Calculated properties

[HSE06-D3(BJ)//r2SCAN+rVV10] 5-coordinated surface site of ScF3 (100), ligand transfer F* + Al(CH3)3 → CH3* + AlF(CH3)2, which hands CH3 to a top Sc atom (originally bonded to 5 F; already with 1 CH3 in place of as many F), 1.62 nm² cell (remark: not checked against measurements): E_ads before reaction (negative = bound) = -1.79 eV, ΔEr from isolated reactants to desorbed products = 1.40 eV, reaction energy to the adsorbed products, referenced to the separated reactants, excluding desorption = -0.73 eV, desorption energy (E_des) of the gas-phase product = 2.13 eV
[one-shot HSE06 on r2SCAN+rVV10 orbitals and geometries] free-standing wz-ZnO(0001) (bulk space group P6_3mc, thickness of 7 cation layers), 2×2 cell, with 2 × (OH⁻ added on the positive face and H⁺ added on the negative face), doped with 2 N for O and 1 O vacancy per 36 Å² cell, dopants in the outermost cation layer at the polarization's negative face (remark: not checked against measurements; sensitive to the arrangement of H; the k-mesh can miss a band edge): ionization potential (IP) on the positive-polarization side = 4.62 eV, ionisation energy at the polarisation's negative face = 5.43 eV, electron affinity χ of the positively poled surface = 2.97 eV, electron affinity χ of the negatively poled surface = 3.79 eV, calculated bandgap energy (counting any surface states) = 1.6 eV
[r2SCAN ΔSCF on r2SCAN+rVV10 geometries] α-cristobalite SiO2(101) with 4.9 single silanols per nm², O atom (in H5O3Si2; bonded to O and Si; accepting an H bond from O) of the adsorbed product of the step O-SiH2(SiH3)* + O3 → O-SiH(SiH3)(OOOH)* (earlier: Si3H8 binds at O-H and loses SiH3 as SiH4), coverage 0.61 per nm² (remark: not checked against measurements; the product may have lower forms; less sure, as electrons probably drifted into a level that the hole pulls down): O 1s binding energy shift relative to O bonded to O in gas-phase O3 = -3.26 eV, O 1s final-state shift with respect to O bound to O in gas-phase O3 = -1.83 eV
[GGA-PBEsol] Hf0.25Zr0.75O2 + 6.25 at.% Al (cation basis), orthorhombic Pbca, antipolar, with 1.56% of O sites empty to balance the dopant charge, stress-free, one quasi-random Zr23Hf7Al2O63 cell (remark: not checked against measurements): energy relative to the polar orthorhombic Pca2_1 phase = 4.7 meV per formula unit
[r²SCAN] β-Si3N4 (P6_3/m, no. 176), complex of silicon-site carbon and an oxygen interstitial defect, charge -2, C1 symmetry, further mode above the host's phonon bands: the only one calculated, largest on an N with 2 Si as neighbours (remark: the defect has a further local mode, which wasn't calculated): vibrational frequency in the harmonic approximation = 1259 cm⁻¹
[r²SCAN] SiC (F-43m, no. 216), under a constant hydrostatic tension of 2 GPa, in tension along [100], other stresses relaxed, stress and strain counted from the hydrostatic state: ε_trans along [010] at ε_axial = +1% = -0.2 %, ε_trans along [010] at ε_axial = +2.5% = -0.5 %, ε_trans along [010] at ε_axial = +5% = -1.0 %, ε_trans along [010] at ε_axial = +7.5% = -1.4 %, ε_trans along [010] at ε_axial = +10% = -1.7 %, ε_trans along [010] at ε_axial = +12.5% = -1.9 %
[r²SCAN] beta-Ga2O3 (C2/m), Ca on Ga's site next to a vacancy of O, on the Ga site with 6 O neighbours at a mean 2.00 Å and the O site with 3 Ga neighbours at a mean 1.87 Å, net spin 1 μB at charge 0 and 0 μB at charge -1, in a metastable form at charge 0 (remark: one charge is never the lowest (negative U); such values missed their lab check): Franck–Condon shift dFC in charge state 0, from the geometry of charge state -1 = 1.12 eV, S (q = 0, from the q = -1 geometry) = 40, effective mode energy in charge state 0, one-dimensional 0/-1 configuration coordinate = 23 meV, Franck–Condon shift dFC in charge state -1, from the geometry of charge state 0 = 1.36 eV, S (q = -1, from the q = 0 geometry) = 39, effective mode energy in charge state -1, one-dimensional 0/-1 configuration coordinate = 30 meV
[r2SCAN+rVV10] monoclinic (P21/c) Hf0.5Zr0.5O2 with La on 6.25% of cation sites and H on 3.12% of anion sites, stress-free, one quasi-random Hf15Zr15La2O62H2 cell: effective coordination number (ECN) of O = 3.4, mean bond length at O sites = 2.142 Å, effective coordination number (ECN) of H = 2.8, mean bond length at H sites = 2.072 Å
[r²SCAN] interstitial O in amorphous InGaZnO4 of low density (5.53 g/cm³), at a site where it rests at charge 0 as a peroxide ion, with O bonded to Zn at 1.96 Å, In at 2.13 Å, and O bonded to In at 2.18 Å, In at 2.24 Å, In at 2.33 Å (remark: a learned potential made the glass; not checked against measurements, and a related check on crystals missed; one site in one model; includes a lasting rearrangement of the glass): transition level (0/2-) above Ev = 0.65 eV
[RPBE//rev-vdW-DF2] decomposition of SiH3CH3* to SiH2CH3* + H* over silicon-terminated CoSi2(111) with preadsorbed cobalt (5.4 atoms/nm²), 1.12 nm² cell (remark: the saddle has no imaginary mode on a rigid slab; it binds differently on the clean surface): transition-state destabilisation relative to the clean surface, both energies referenced to the gas (positive = less stable) = -1.64 eV
[r²SCAN] Ge-doped AlAs (F-43m, 6.25% of As sites substituted, 1.4×10²¹ cm⁻³), periodic array of neutral dopants, at the undoped r2SCAN lattice, no spin-orbit coupling (remark: not checked against measurements): average energy of the Ge p-derived valence-band level, referenced to the valence band maximum = -0.60 eV, bottom of the Ge p level in the valence band (above the valence band edge) = -0.91 eV, top of the Ge-p-derived valence-band states above the valence band maximum = -0.28 eV, occupation of the Ge p level in the valence band = 100 %, share on Ge of the Ge p level in the valence band = 31 %
[harmonic transition-state theory on optB88-vdW//rev-vdW-DF2] decomposition of adsorbed Ta(CH3)2(NH)Cl2 to adsorbed Ta(CH3)2NCl2 and adsorbed H on the nitrogen-terminated (10-11) face of ε-TaN (remark: the same calculation in rev-vdW-DF2 missed its lab check on barriers; the barrier may be far too high, as the path may not begin at the reactant's lowest pose): log10(k1/s⁻¹), forward step, T = 200 °C = 6.0, log10(k1/s⁻¹), forward step, T = 300 °C = 7.5, log10(k1/s⁻¹), forward step, T = 400 °C = 8.5
[GGA-PBEsol] diffusion of the interstitial F along the coincidence interface of tetragonal MoSi2(110) with Ta-terminated WC-type TaN(0001), matched at 4:9 surface cells, rotated by 0.1°, TaN strained by 2.8% and 2.5% (remark: the same calculation in r2SCAN missed its lab check; an idealized interface): activation energy for migration along [-111] = 2.22 eV, migration energy in the plane, orthogonal to [-111] = 2.22 eV, excess migration barrier over bulk for the easiest direction = 1.98 eV, migration barrier in the easiest direction minus the bulk's, plus the segregation energy = -1.85 eV
[ωB97X-V] transition state of the gas-phase ligand exchange MoF5 + SiH3N(CH3)2 → Mo(N(CH3)2)F4 + SiH3F, doublet path: r_Mo–F (breaking bond) = 2.13 Å, Mo-F Mayer bond order (breaking bond) = 0.35, r_Si–N (breaking bond) = 2.07 Å, Si-N Mayer bond order (breaking bond) = 0.52, r(Mo–N) for the bond being formed = 2.07 Å, Mayer bond index for the forming Mo-N bond = 0.74
[optB88-vdW//rev-vdW-DF2] reaction cyclo[C(CH)CCCHCH]* → CHCCHCHCC* on Al-terminated D023-ZrAl3(110) (remark: the same calculation in rev-vdW-DF2 missed its lab check): activation energy from the adsorbed reactant = 1.59 eV
[HSE06 ΔSCF on r2SCAN+rVV10 geometries] symmetrically dimerized bare diamond(100)(2×1) surface, Si atom (in C4H12NSi; bonded to N and 2 C, and to C of the surface) of reacted SiMe3(NMe2) (split into C4H12NSi (on C) and CH3 (on C)), coverage 0.99 per nm² (remark: its lab check passed, but had no case like this; other products may be lower): Si 2p3/2 core ionization energy (relative to the vacuum level of the surface with no adsorbate, calibrated using one experimental peak) = 106.36 eV
[r²SCAN] non-crystalline In–Ga–Zn oxide with [In]:[Ga]:[Zn] = 3:1:1, O atom (bonded to 2 In and 1 Zn; 3.55 Å from the defect) at interstitial H (charge +1; as a hydroxyl; nearest metals Ga at 2.4 Å, Zn at 2.4 Å, Zn at 2.7 Å, In at 3.0 Å and In at 3.2 Å) (remark: not checked against measurements; a learned potential made the glass; without the cell's charged background, about 0.2 eV higher per unit of positive charge; with the core hole its sign may differ): initial-state contribution to the O 1s binding energy shift from the average over O atoms in the defect-free film = -0.04 eV, initial-state contribution to the O 1s binding energy shift, referenced to the same atom with no defect present = 0.30 eV
[ωB97M-V//r2SCAN+rVV10] (110) facet of MgF2, reaction MgI2* → Mg vacancy + MgI2(g) at a top Mg atom (originally bonded to 5 F), 1.58 nm² cell (remark: not checked against measurements; a state may be metastable): E_des of the etch product = 3.73 eV
[r2SCAN+rVV10] free-standing (100) slab of polar orthorhombic (Pca21) Hf0.5Zr0.5O2 with 6 cation layers, polar axis c, Hf and Zr in alternate planes, 1×2 cell, bare, doped with 1 N for O and 1 F for O per 51 Å² cell, dopants in the second cation layer at the face with the lower vacuum level before doping (remark: not checked against measurements; the doped film is only metastable): mean F–cation coordination number = 2, mean distance from F to its bonded neighbours = 2.160 Å, average q_Bader(F) = -0.81 e, mean N–cation coordination number = 4, mean distance from N to its bonded neighbours = 2.140 Å, average q_Bader(N) = -1.66 e
[HSE] baddeleyite (ZrO2), complex of zirconium-site hafnium and zirconium-site lanthanum, charge 0, spin 1/2, about C1 symmetry, nucleus: O with 1 Hf at 2.04 Å, 1 O at 2.11 Å, 1 Zr at 2.12 Å and 1 La at 2.38 Å, with the most spin (remark: a lower, rearranged state exists): principal component of A(¹⁷O) with the smallest absolute value = 21.0 MHz, principal component of A(¹⁷O) with the second-largest magnitude = 22.5 MHz, largest-magnitude principal value of the ¹⁷O hyperfine tensor = -215 MHz, core-polarization contribution to the ¹⁷O isotropic hyperfine coupling constant = 67.8 MHz
[HISS] SiO2 on (001) silicon, Si dangling bond (backed by three Si, a centre of the Pb family) near the interface, 0.9 Å into the Si from interface 1, total charge 0, reaction: Si-H + H′2 → Si-H′ + HH′ (remark: one path at one site in one model; the same calculation in HSE06 missed its lab check): initial-state energy EIS referenced to the isolated neutral passivated dangling bond and H2(g) = 0.13 eV, saddle-point energy measured from the neutral passivated site and a gas-phase H2 molecule at infinite separation = 2.98 eV, energy of the final state with respect to the neutral passivated site alone and a free H2 molecule = 0.25 eV
[r2SCAN+rVV10] Ge(100)-(2×1), with one H on each dimer atom, band of the symmetric N-C stretch of CH3 bonded to N (3 modes per cell) at the reacting site after the step Ge-H* + Hf(NMe2)4 → Ge-Hf(NMe2)3* + HNMe2, 1.3 nm² cell (remark: the product may have lower forms): mean bond distance of the stretching bonds = 1.450 Å, k∥ (Cartesian, interatomic, along the bond) = 20.1 eV/Å², relative weight of the specified vibration in the band = 75 %
[one-shot HSE06 on r2SCAN+rVV10 orbitals and geometries] substrate-free cubic CeO2 film (Fm-3m fluorite phase, (111) orientation, 6 cation layers), 1×2 cell, bare (remark: this method missed its lab check; the k-mesh can miss a band edge): ionisation energy from the bulk band edge (mean of both faces) = 7.22 eV
[transition-state theory on r2SCAN+rVV10] (2×1)-reconstructed Si0.5Ge0.5(100) surface with each dimer atom terminated by one chlorine atom, etch step (*Si)2SiCl2 → the surface without it + SiCl2(g) (SiCl2 leaving; once the site has reacted with 1 HCl), at the Si that starts bonded to Cl at 2.06, Cl at 2.07, Si at 2.36 and Si at 2.38 Å, whose 2.36 Å bond breaks, whose 2.38 Å bond breaks, 1.22 nm² cell (remark: this method missed its lab check on barriers; a lower path may exist; includes the strain of a crowded layer; one random arrangement of the alloy; other bonds change too; the products lie above the transition state): barrier-crossing rate constant at 25 °C, expressed as log10(k/s⁻¹) = -24.9, barrier-crossing rate constant at 250 °C, expressed as log10(k/s⁻¹) = -8.3, barrier-crossing rate constant at 600 °C, expressed as log10(k/s⁻¹) = 0.5
[r²SCAN] Zr (P6_3/mmc, no. 194), Pd dissolved (remark: this method missed its lab check): Q_int (equilibrium, from the most stable site) = 1.48 eV
[rev-vdW-DF2 on r2SCAN+rVV10 geometries] fluorine-doped silicate glass (SiOF) with 7 at% F (Si36F8O68 supercell), one Kr atom, at one cell's bottleneck, in a ring of 10 Si and 10 O atoms, centred 1.65 Å from the nearest atom of the undisturbed glass, closest contact Kr to F 2.71 Å (remark: not checked against measurements; the glass is a bond-switching model): ETS − E_gas for permeation (TS: highest point of the easiest path through the glass, gas: free-gas reference state) = 1.42 eV, Ea for diffusion (highest transition state on the easiest route through the glass vs. the most stable site) = 1.67 eV
[r2SCAN+rVV10 with HSE06 band edges] MgZnSe2 (P-4m2), Pt on Mg's site, an ordered alloy (remark: such peaks were too low in GaN): free-to-bound emission peak (radiative hole capture, initial q = -1) = 1.18 eV
[r2SCAN on HSE06 geometries] zircon (ZrSiO4), hydrogen interstitial defect, charge 0, spin 1/2, about C1 symmetry, nucleus: O with 1 Si at 1.64 Å and 2 Zr at 2.19 to 2.31 Å, 4.02 Å from the atom with the most spin (remark: this charge is never the stable one; in a test radical the isotropic part was over 25% off the all-electron value): ¹⁷O A_iso = -4.93 MHz, anisotropic ¹⁷O hyperfine coupling constant b (A∥ = a + 2b) = -0.22 MHz
[ωB97M-V/SMD//B3LYP-D4] the first transition state in the aqueous cleavage of the Si-Ge bond of SiH2-Ge on an edge of a ten-atom cage cut from silicon and capped with H, as on a (100) face, with Si elsewhere (a cluster model of SiGe) by F⁻, 3 further explicit waters, etchant at 1 mol/L, associative path; at this point: Si-F forms: Si-Ge Wiberg bond order (bond to the leaving group) = 0.86, intrinsic atomic orbital (IAO) charge on the Si center = 0.44 e, IAO partial charge of the leaving germanium atom = -0.17 e, Wiberg bond order of the Si–F bond being formed = 0.14
[a mean-field microkinetic model on RPBE//rev-vdW-DF2 (worse than guessing on published processes)] thermal atomic layer deposition of iridium on the Ir(211) surface from IrCp(C2H4)2 followed by HCOOH, doses: 10 Pa for 2 s then 100 Pa for 10 s, with 5 s purges (remark: this model missed its lab check; every site acts as a step edge in the model; the precursor already loosens a ligand as it lands; the model has no sink for the precursor's carbon, so any that stays limits growth; no growth of Ir, with solid C favoured; that may be false, as this functional puts deposition too far uphill): net growth per cycle of iridium at a deposition temperature of 100 °C = 0.00 atoms/nm², net growth per cycle of iridium at a deposition temperature of 300 °C = 0.00 atoms/nm², net growth per cycle of iridium at a deposition temperature of 400 °C = 0.040 atoms/nm²
[GGA-PBEsol] wurtzite GaN with Li on 8.33% of the cation sites and Ti on 16.7% of the cation sites, stress-free, one quasi-random Ga36Ti8Li4N48 cell, uniform polarization reversal through the layered hexagonal structure (remark: the same calculation in r2SCAN+rVV10 missed its lab check; real films switch at far lower fields): forward-switching intrinsic Ec, from the steepest gradient of the energy–polarization path = 24.4 MV/cm, backward-switching intrinsic Ec, from the steepest gradient of the energy–polarization path = 25.8 MV/cm
[r²SCAN] non-crystalline In–Ga–Zn oxide with [In]:[Ga]:[Zn] = 1:3:2, H atom (of a hydroxyl; nearest O at 0.986 and 1.76 Å; its O has In at 2.09 Å (which has 5 O), In at 2.16 Å (6 O)) at interstitial H (charge +1; as a hydroxyl; nearest metals Ga at 2.4 Å, In at 2.5 Å, In at 2.5 Å, Zn at 2.7 Å and Ga at 2.9 Å) (remark: such values missed their lab check, which had only other elements; a learned potential made the glass): ²H quadrupole coupling constant C_Q = 0.224 MHz, quadrupolar asymmetry parameter ηQ = 0.12